monoclinic HfO2 (P21/c), C on O's site next to La on Hf's site, on the O site with 3 Hf neighbours at a mean 2.08 Å, net spin 1 μB at charge +2 and 2 μB at charge +1, in a metastable form at charge +1 by r2SCAN meta-GGA (remark: it has rearranged away from the named sites; one charge is never the lowest (negative U); a lower electronic state was found; such barriers missed their lab check, and real ones can be far lower) => Marcus capture barrier (electron capture at charge +2) 0.04 eV
AlN (aluminum nitride), aluminum-site gallium neighboring a vacancy on the nitrogen sublattice (GaAl–VN), spin magnetic moments of 0 and 1 μB in charge states +1 and 0, respectively by DD-r²SCAN (remark: such barriers missed their lab check, and real ones can be far lower) => Marcus capture barrier (electron capture at charge +1) 0.39 eV
MgO (Fm-3m), C on O's site, net spin 1 μB at charge +3 and 2 μB at charge +2, in a metastable form at charge +2 by DD-r²SCAN (remark: it has rearranged away from the named sites; one charge is never the lowest (negative U); such barriers missed their lab check, and real ones can be far lower) => Marcus capture barrier (electron capture at charge +3) 0.49 eV, Marcus capture barrier (hole capture at charge +2) 1.74 eV
anatase (titanium dioxide), titanium-site vanadium, spin magnetic moments of 1 and 0 μB in charge states +2 and +1, respectively by DD-r²SCAN (remark: the same atoms are lower as another defect; from an extrapolated curve; such barriers missed their lab check, and real ones can be far lower) => Marcus capture barrier (electron capture at charge +2) 0.57 eV
monoclinic ZrO2 (P21/c), Ni on Zr's site, net spin 1 μB at charge +1 and 2 μB at charge 0 by DD-r²SCAN (remark: the same atoms are lower as another defect; the carrier changes its orbital on the way; the host also self-traps holes; such barriers missed their lab check, and real ones can be far lower) => Marcus capture barrier (hole capture at charge 0) 0.01 eV
4H-SiC (P63mc), Al on C's site, on the hexagonal site of C, net spin 2 μB at charge +1 and 1 μB at charge 0 by HSE06 hybrid DFT (remark: the same atoms are lower as another defect; the spin is unsure; such barriers missed their lab check, and real ones can be far lower) => Marcus capture barrier (electron capture at charge +1) 1.35 eV, Marcus capture barrier (hole capture at charge 0) 0.61 eV
zinc-blende CdTe (F-43m), Re on Cd's site, net spin 0 μB at charge +1 and 1 μB at charge 0, in a metastable form at charge 0 by DD-r²SCAN (remark: a lower electronic state was found; such barriers missed their lab check, and real ones can be far lower) => Marcus capture barrier (electron capture at charge +1) 0.03 eV, classical capture barrier from the configuration-coordinate curves (hole capture at charge 0) 1.15 eV, Marcus capture barrier (hole capture at charge 0) 1.24 eV
HfSiO$_{4}$ (hafnium silicate) (I4$_{1}$/amd), hafnium-site antimony (SbHf), spin magnetic moments of 0 and 1 μB in charge states -3 and -4, respectively by r2SCAN meta-GGA (remark: one charge is never the lowest (negative U); from an extrapolated curve; such barriers missed their lab check, and real ones can be far lower) => Marcus capture barrier (electron capture at charge -3) 0.24 eV